Relaxed structures from a DFT study of Pd on Si's site at the 30° Shockley partial in Si (Fd-3m)

They can include metastable forms and reference structures, such as a clean host or a free molecule. Learned potentials proposed many of the starting structures, and made any amorphous part.

The defect in the dipole's cell (PdSi575), relaxed in r2SCAN:
576
Lattice="20.5541 -18.8822 0.9265 19.5229 18.8822 -0.7957 0 0 15.3992" pbc="T T T"
Si 11.991 9.035 -0.319
Si 27.569 9.814 -0.266
Si 16.499 5.89 -0.151
Si 25.379 6.673 -0.165
Si 25.36 9.02 -0.18
Si 14.227 9.826 -0.213
Si 14.249 12.2 -0.203
Si 16.55 3.533 -0.082
Si 23.223 3.53 -0.059
Si 23.17 5.882 -0.118
Si 18.724 6.668 -0.121
Si 18.706 9.025 -0.141
Si 20.93 9.806 -0.134
Si 20.939 12.163 -0.11
Si 23.159 12.948 -0.134
Si 16.496 12.961 -0.128
Si 16.551 15.321 -0.064
Si 23.195 15.304 -0.072
Si 21.016 2.74 -0.038
Si 18.795 16.109 -0.031
Si 12.382 -0.413 0.141
Si 18.919 -0.399 0.086
Si 14.553 0.389 0.071
Si 21.126 0.386 0.07
Si 27.738 0.436 0.069
Si 12.423 -2.781 0.266
Si 25.75 -2.747 0.272
Si 28.087 -6.657 0.411
Si 10.289 -6.04 0.434
Si 10.285 -3.731 0.435
Si 30.32 -5.832 0.512
Si 30.326 -3.441 0.463
Si 8.05 -6.735 0.553
Si 5.88 -2.776 0.668
Si 32.594 -2.705 0.811
Si 5.957 -0.394 0.844
Si 3.795 0.409 0.93
Si 39.525 -0.403 1.036
Si 37.322 0.4 1.071
Si 32.79 -0.357 1.222
Si 4.066 2.764 1.156
Si 6.334 3.53 1.24
Si 6.377 5.895 1.318
Si 33.106 3.607 1.425
Si 33.128 5.943 1.476
Si 8.626 6.649 1.519
Si 28.695 6.71 1.617
Si 28.687 9.049 1.634
Si 10.874 9.844 1.58
Si 9.189 -0.627 1.715
Si 10.951 2.694 1.681
Si 30.897 2.873 1.665
Si 13.135 5.882 1.681
Si 15.354 9.038 1.726
Si 13.174 3.518 1.764
Si 26.528 3.56 1.824
Si 19.841 5.881 1.815
Si 26.494 5.907 1.757
Si 15.365 6.674 1.755
Si 22.058 6.664 1.807
Si 22.036 9.017 1.789
Si 17.588 9.812 1.778
Si 24.252 9.8 1.754
Si 24.253 12.148 1.774
Si 17.605 12.172 1.8
Si 19.836 12.954 1.821
Si 17.678 2.744 1.868
Si 24.335 2.749 1.875
Si 19.895 3.526 1.876
Si 19.887 15.312 1.886
Si 22.113 16.107 1.875
Si 15.6 -0.401 2.044
Si 22.247 -0.401 2.007
Si 28.805 -0.378 2.011
Si 11.248 0.367 2.037
Si 17.806 0.391 2.01
Si 24.439 0.395 1.993
Si 17.958 -16.119 2.081
Si 20.186 -15.323 2.067
Si 20.235 -12.965 2.144
Si 20.175 -3.538 2.119
Si 15.726 -2.756 2.13
Si 22.392 -2.754 2.13
Si 15.817 -12.162 2.198
Si 22.466 -12.18 2.164
Si 15.819 -9.813 2.227
Si 22.483 -9.821 2.196
Si 18.035 -9.029 2.19
Si 24.716 -9.041 2.246
Si 18.013 -6.676 2.18
Si 24.705 -6.679 2.228
Si 13.57 -5.911 2.241
Si 20.23 -5.892 2.173
Si 13.528 -3.556 2.192
Si 26.897 -3.528 2.235
Si 11.386 -9.073 2.345
Si 26.936 -5.891 2.309
Si 9.171 -2.887 2.326
Si 29.12 -2.706 2.321
Si 30.876 0.612 2.264
Si 29.2 -9.85 2.404
Si 11.375 -6.734 2.369
Si 31.449 -6.656 2.466
Si 6.944 -5.961 2.498
Si 6.963 -3.622 2.543
Si 33.698 -5.899 2.648
Si 33.745 -3.535 2.714
Si 7.259 0.363 2.694
Si 36.013 -2.771 2.799
Si 2.716 -0.406 2.84
Si 0.524 0.4 2.879
Si 36.284 -0.415 3.003
Si 34.118 0.39 3.065
Si 7.478 2.705 3.148
Si 34.199 2.766 3.293
Si 32.025 6.716 3.421
Si 9.748 3.433 3.536
Si 9.752 5.825 3.478
Si 11.992 9.032 3.533
Si 29.789 3.717 3.556
Si 29.786 6.024 3.552
Si 11.987 6.651 3.579
Si 14.231 9.814 3.642
Si 27.581 9.808 3.587
Si 14.317 2.737 3.731
Si 27.649 2.774 3.738
Si 16.492 5.889 3.7
Si 23.177 5.886 3.734
Si 18.719 6.667 3.73
Si 25.386 6.682 3.688
Si 18.704 9.025 3.708
Si 25.365 9.029 3.672
Si 20.929 9.808 3.716
Si 14.255 12.181 3.658
Si 20.943 12.166 3.737
Si 16.497 12.954 3.729
Si 23.167 12.951 3.714
Si 21.02 2.743 3.815
Si 16.542 3.529 3.771
Si 23.226 3.532 3.796
Si 16.553 15.313 3.797
Si 23.215 15.309 3.773
Si 18.793 16.106 3.826
Si 18.949 -0.396 3.935
Si 25.521 -0.397 3.947
Si 21.148 0.39 3.927
Si 27.692 0.408 3.904
Si 21.276 -16.116 3.983
Si 16.882 -15.314 4.031
Si 23.518 -15.322 4.014
Si 19.055 -2.75 4.034
Si 12.229 -0.43 4.048
Si 14.443 0.386 3.953
Si 16.916 -12.958 4.104
Si 23.574 -12.963 4.091
Si 19.135 -12.173 4.079
Si 19.144 -9.816 4.112
Si 21.368 -9.033 4.118
Si 21.349 -6.677 4.106
Si 16.902 -5.893 4.106
Si 23.574 -5.898 4.137
Si 16.848 -3.54 4.056
Si 23.523 -3.541 4.077
Si 12.417 -2.777 4.123
Si 25.743 -2.746 4.123
Si 25.817 -12.187 4.16
Si 12.507 -9.836 4.243
Si 25.842 -9.82 4.184
Si 14.712 -9.031 4.162
Si 14.692 -6.682 4.155
Si 28.083 -9.039 4.302
Si 28.091 -6.659 4.258
Si 10.246 -5.919 4.291
Si 10.227 -3.558 4.298
Si 30.344 -3.45 4.299
Si 8.046 -6.728 4.407
Si 30.33 -5.838 4.355
Si 5.92 -2.797 4.511
Si 32.634 -2.734 4.636
Si 6.133 -0.433 4.63
Si 3.924 0.391 4.731
Si 30.941 0.609 4.723
Si 39.511 -0.408 4.927
Si 33.003 -0.402 4.967
Si 37.327 0.398 4.974
Si 4.083 2.755 4.995
Si 6.346 3.519 5.074
Si 33.137 3.614 5.242
Si 6.384 5.888 5.159
Si 33.141 5.95 5.318
Si 30.939 2.862 5.376
Si 8.63 6.647 5.364
Si 10.874 9.845 5.431
Si 10.922 2.68 5.546
Si 13.125 5.872 5.536
Si 28.695 6.724 5.514
Si 28.687 9.058 5.508
Si 13.158 3.503 5.619
Si 26.498 5.902 5.607
Si 15.359 6.665 5.61
Si 15.353 9.029 5.583
Si 22.035 9.018 5.639
Si 17.588 9.806 5.63
Si 24.251 9.801 5.606
Si 24.248 12.148 5.63
Si 29.003 -0.349 5.739
Si 17.681 2.747 5.716
Si 24.345 2.746 5.727
Si 19.897 3.529 5.726
Si 26.541 3.55 5.661
Si 19.842 5.884 5.664
Si 22.059 6.665 5.657
Si 17.61 12.165 5.651
Si 19.84 12.952 5.671
Si 19.896 15.31 5.733
Si 22.125 16.107 5.718
Si 17.827 0.394 5.839
Si 17.961 -16.115 5.937
Si 20.187 -15.317 5.924
Si 15.632 -0.4 5.854
Si 22.253 -0.4 5.878
Si 24.451 0.392 5.869
Si 20.237 -12.959 5.997
Si 15.827 -12.154 6.044
Si 22.466 -12.172 6.017
Si 22.487 -9.813 6.047
Si 18.039 -9.025 6.042
Si 18.014 -6.672 6.034
Si 20.231 -5.89 6.026
Si 13.534 -3.557 6.042
Si 20.176 -3.535 5.972
Si 15.732 -2.754 5.973
Si 22.392 -2.753 5.983
Si 11.091 0.347 5.987
Si 15.823 -9.806 6.077
Si 24.721 -9.032 6.097
Si 24.716 -6.669 6.076
Si 13.576 -5.91 6.085
Si 26.922 -3.509 6.076
Si 29.158 -2.686 6.149
Si 11.388 -9.069 6.174
Si 11.379 -6.733 6.172
Si 26.95 -5.877 6.153
Si 29.201 -9.852 6.253
Si 31.446 -6.655 6.319
Si 9.145 -2.878 6.305
Si 6.939 -5.967 6.358
Si 6.945 -3.628 6.425
Si 33.697 -5.905 6.502
Si 33.745 -3.543 6.568
Si 2.785 -0.405 6.645
Si 7.091 0.392 6.647
Si 36.006 -2.768 6.655
Si 0.596 0.4 6.699
Si 36.207 -0.405 6.882
Si 34.021 0.424 6.939
Si 9.142 -0.624 6.959
Si 7.448 2.723 7.019
Si 34.175 2.784 7.144
Si 9.744 5.832 7.332
Si 32.033 6.716 7.267
Si 9.732 3.442 7.393
Si 29.86 3.551 7.377
Si 29.834 5.906 7.388
Si 11.982 6.654 7.431
Si 11.99 9.036 7.385
Si 27.572 9.808 7.448
Si 25.382 6.673 7.535
Si 25.361 9.02 7.521
Si 14.23 9.818 7.496
Si 14.254 12.188 7.514
Si 14.329 2.737 7.578
Si 27.67 2.771 7.575
Si 16.548 3.534 7.62
Si 23.227 3.528 7.642
Si 16.497 5.891 7.551
Si 23.173 5.881 7.584
Si 18.723 6.67 7.581
Si 18.704 9.026 7.561
Si 20.928 9.808 7.568
Si 20.938 12.164 7.592
Si 23.158 12.95 7.568
Si 16.5 12.954 7.576
Si 16.561 15.311 7.643
Si 23.194 15.306 7.63
Si 27.88 0.429 7.689
Si 21.019 2.741 7.664
Si 18.804 16.107 7.672
Si 21.291 -16.115 7.829
Si 12.379 -0.413 7.842
Si 18.924 -0.396 7.795
Si 25.662 -0.39 7.765
Si 14.549 0.389 7.773
Si 21.133 0.388 7.786
Si 16.873 -15.315 7.883
Si 23.531 -15.323 7.856
Si 23.581 -12.963 7.936
Si 19.135 -12.171 7.931
Si 16.843 -3.537 7.908
Si 23.539 -3.532 7.923
Si 19.051 -2.75 7.886
Si 16.914 -12.958 7.955
Si 25.824 -12.192 8.005
Si 19.147 -9.814 7.962
Si 25.845 -9.822 8.032
Si 14.708 -9.033 8.013
Si 21.371 -9.03 7.969
Si 14.684 -6.684 8.008
Si 21.357 -6.672 7.956
Si 16.894 -5.891 7.959
Si 23.584 -5.89 7.986
Si 12.422 -2.782 7.967
Si 25.766 -2.742 7.966
Si 12.495 -9.821 8.093
Si 28.092 -6.656 8.107
Si 10.289 -6.04 8.136
Si 10.284 -3.731 8.136
Si 30.337 -3.436 8.15
Si 28.084 -9.038 8.15
Si 30.326 -5.828 8.206
Si 8.051 -6.739 8.261
Si 5.879 -2.776 8.369
Si 32.623 -2.734 8.484
Si 5.953 -0.394 8.545
Si 3.789 0.41 8.633
Si 39.571 -0.408 8.745
Si 32.94 -0.404 8.843
Si 37.388 0.397 8.782
Si 4.065 2.765 8.857
Si 6.333 3.531 8.94
Si 6.377 5.897 9.018
Si 33.13 3.611 9.113
Si 33.142 5.946 9.169
Si 8.626 6.652 9.219
Si 30.935 2.849 9.323
Si 28.714 6.679 9.333
Si 28.696 9.027 9.346
Si 10.873 9.853 9.282
Si 9.185 -0.627 9.415
Si 10.949 2.694 9.381
Si 13.134 5.883 9.382
Si 26.505 5.895 9.448
Si 15.354 9.036 9.435
Si 13.172 3.518 9.464
Si 26.546 3.546 9.5
Si 19.841 5.882 9.515
Si 15.364 6.673 9.46
Si 22.058 6.664 9.507
Si 22.036 9.017 9.489
Si 17.587 9.813 9.482
Si 24.253 9.799 9.454
Si 24.253 12.148 9.475
Si 17.605 12.172 9.507
Si 19.835 12.955 9.525
Si 17.679 2.744 9.568
Si 24.354 2.742 9.567
Si 19.896 3.527 9.576
Si 19.887 15.312 9.593
Si 22.113 16.108 9.579
Si 15.597 -0.401 9.745
Si 22.301 -0.397 9.704
Si 28.939 -0.352 9.692
Si 11.245 0.367 9.737
Si 17.802 0.391 9.711
Si 24.519 0.392 9.683
Si 17.967 -16.117 9.781
Si 20.192 -15.319 9.769
Si 20.24 -12.961 9.846
Si 20.184 -3.533 9.819
Si 15.725 -2.756 9.831
Si 22.404 -2.75 9.829
Si 31.068 0.581 9.81
Si 15.827 -12.156 9.897
Si 22.47 -12.176 9.865
Si 15.824 -9.809 9.926
Si 22.487 -9.816 9.897
Si 18.04 -9.025 9.891
Si 24.72 -9.036 9.946
Si 18.018 -6.672 9.88
Si 24.713 -6.673 9.926
Si 13.57 -5.912 9.943
Si 20.236 -5.887 9.873
Si 13.527 -3.557 9.893
Si 26.916 -3.52 9.928
Si 11.388 -9.076 10.049
Si 26.945 -5.884 10.005
Si 9.17 -2.887 10.027
Si 29.142 -2.694 10.015
Si 29.2 -9.846 10.105
Si 11.375 -6.736 10.071
Si 31.445 -6.642 10.172
Si 6.943 -5.961 10.201
Si 6.962 -3.621 10.245
Si 33.694 -5.886 10.357
Si 33.736 -3.515 10.421
Si 7.256 0.364 10.394
Si 36.016 -2.769 10.499
Si 2.719 -0.405 10.552
Si 0.529 0.4 10.599
Si 36.336 -0.422 10.704
Si 34.178 0.375 10.723
Si 7.478 2.706 10.848
Si 34.199 2.746 10.983
Si 32.027 6.695 11.119
Si 9.747 3.434 11.236
Si 9.752 5.827 11.178
Si 11.99 9.037 11.233
Si 29.823 3.612 11.269
Si 29.809 5.951 11.267
Si 11.986 6.654 11.279
Si 14.227 9.823 11.347
Si 27.583 9.801 11.287
Si 14.317 2.737 11.43
Si 27.642 2.779 11.429
Si 16.492 5.886 11.401
Si 23.181 5.881 11.429
Si 18.719 6.667 11.43
Si 25.392 6.672 11.38
Si 18.704 9.025 11.409
Si 25.367 9.022 11.368
Si 20.929 9.808 11.416
Si 14.247 12.195 11.365
Si 20.944 12.166 11.439
Si 16.492 12.959 11.433
Si 23.167 12.951 11.415
Si 21.027 2.741 11.509
Si 16.542 3.528 11.47
Si 23.235 3.527 11.487
Si 16.543 15.319 11.503
Si 23.216 15.309 11.475
Si 18.786 16.108 11.53
Si 18.958 -0.397 11.626
Si 21.163 0.388 11.61
Si 27.811 0.437 11.624
Si 21.277 -16.115 11.687
Si 16.878 -15.317 11.731
Si 23.519 -15.321 11.716
Si 19.057 -2.752 11.732
Si 12.227 -0.43 11.747
Si 25.611 -0.395 11.651
Si 14.439 0.386 11.651
Si 16.915 -12.963 11.804
Si 23.576 -12.961 11.793
Si 19.135 -12.173 11.781
Si 19.145 -9.816 11.812
Si 21.37 -9.031 11.819
Si 21.354 -6.673 11.806
Si 16.901 -5.897 11.806
Si 23.582 -5.891 11.837
Si 16.849 -3.543 11.755
Si 23.537 -3.533 11.775
Si 12.416 -2.777 11.823
Si 25.765 -2.743 11.821
Si 25.817 -12.185 11.861
Si 12.506 -9.851 11.944
Si 25.843 -9.817 11.884
Si 14.709 -9.04 11.862
Si 14.691 -6.689 11.856
Si 28.082 -9.035 12.003
Si 28.088 -6.653 11.959
Si 10.245 -5.921 11.992
Si 10.226 -3.559 11.998
Si 30.326 -3.431 12.009
Si 8.047 -6.733 12.107
Si 30.32 -5.824 12.063
Si 5.92 -2.794 12.211
Pd 30.677 0.495 12.224
Si 32.582 -2.659 12.311
Si 6.134 -0.431 12.333
Si 3.926 0.392 12.438
Si 32.853 -0.267 12.535
Si 39.495 -0.407 12.645
Si 37.304 0.4 12.697
Si 4.084 2.756 12.697
Si 6.347 3.52 12.774
Si 33.077 3.52 12.943
Si 6.385 5.89 12.859
Si 33.103 5.887 13.018
Si 30.882 2.675 13.141
Si 8.631 6.649 13.064
Si 10.873 9.85 13.131
Si 10.923 2.68 13.245
Si 13.125 5.872 13.234
Si 28.701 6.698 13.206
Si 28.69 9.04 13.203
Si 13.158 3.503 13.317
Si 26.496 5.899 13.306
Si 15.359 6.665 13.309
Si 15.353 9.03 13.28
Si 22.036 9.016 13.336
Si 17.587 9.808 13.33
Si 24.252 9.797 13.302
Si 24.25 12.145 13.328
Si 17.684 2.745 13.412
Si 24.342 2.745 13.424
Si 19.899 3.527 13.421
Si 26.538 3.549 13.362
Si 19.843 5.882 13.361
Si 22.06 6.663 13.352
Si 17.608 12.167 13.351
Si 19.839 12.953 13.37
Si 19.893 15.311 13.433
Si 22.123 16.107 13.418
Si 15.633 -0.402 13.549
Si 17.829 0.392 13.53
Si 24.461 0.391 13.545
Si 17.954 -16.114 13.639
Si 20.182 -15.317 13.625
Si 22.259 -0.403 13.56
Si 28.967 -0.26 13.643
Si 20.236 -12.959 13.698
Si 15.799 -12.194 13.744
Si 22.466 -12.171 13.717
Si 22.489 -9.81 13.747
Si 18.026 -9.041 13.742
Si 18.007 -6.684 13.733
Si 20.226 -5.897 13.724
Si 13.534 -3.56 13.741
Si 20.175 -3.54 13.67
Si 15.731 -2.757 13.671
Si 22.393 -2.756 13.679
Si 11.092 0.347 13.687
Si 15.807 -9.835 13.776
Si 24.723 -9.026 13.797
Si 24.72 -6.659 13.778
Si 13.575 -5.914 13.784
Si 26.932 -3.485 13.785
Si 11.387 -9.078 13.871
Si 11.379 -6.739 13.871
Si 26.957 -5.862 13.858
Si 29.174 -2.635 13.877
Si 29.201 -9.848 13.953
Si 31.439 -6.647 14.019
Si 9.145 -2.877 14.004
Si 6.938 -5.964 14.053
Si 6.945 -3.626 14.122
Si 33.677 -5.861 14.194
Si 33.708 -3.478 14.261
Si 2.78 -0.405 14.349
Si 7.096 0.393 14.347
Si 35.98 -2.752 14.353
Si 0.587 0.399 14.407
Si 36.088 -0.384 14.57
Si 33.849 0.44 14.634
Si 9.145 -0.624 14.659
Si 7.45 2.724 14.718
Si 34.152 2.781 14.859
Si 9.746 5.832 15.031
Si 32.019 6.695 14.966
Si 9.733 3.443 15.092
Si 29.835 3.517 15.095
Si 29.82 5.887 15.092
Si 11.984 6.654 15.129
Si 14.331 2.737 15.276
Si 27.631 2.781 15.302
Si 21.289 -16.115 15.529
Si 25.561 -0.4 15.491
Si 16.857 -15.322 15.584
Si 23.529 -15.323 15.555
Si 23.58 -12.963 15.636
Si 19.126 -12.177 15.63
Si 16.84 -3.541 15.606
Si 23.526 -3.54 15.624
Si 19.049 -2.753 15.583
Si 16.903 -12.967 15.656
Si 25.823 -12.192 15.704
Si 19.141 -9.821 15.661
Si 25.844 -9.822 15.731
Si 14.702 -9.044 15.711
Si 21.366 -9.035 15.668
Si 14.68 -6.692 15.706
Si 21.35 -6.678 15.655
Si 16.891 -5.896 15.657
Si 23.576 -5.896 15.686
Si 12.489 -9.836 15.79
Si 28.082 -9.039 15.851
